Calculated properties

cristobalite-like GeSe₂ (I4̄2d), F on the Se site (F_Se)
functional: r2SCAN+rVV10
distance from the F atom to its nearest neighbour, Ge (charge -3): 1.78 Å
displacement of the F atom from the lattice site (charge -3): 1.13 Å

Ge₄SeS₃ (P1̄), F on the Se site (F_Se), ordered alloy
functional: r2SCAN+rVV10
distance from the F atom to its nearest neighbour, Ge (charge +1): 2.05 Å
displacement of the F atom from the lattice site (charge +1): 0.71 Å
distance from the F atom to its nearest neighbour, Ge (charge -1): 1.86 Å
displacement of the F atom from the lattice site (charge -1): 0.98 Å